| crystal | space group | functional | K$_{0}$ [GPa] |
|---|---|---|---|
| HfZrN2O | I4mm | PBEsol | 162 |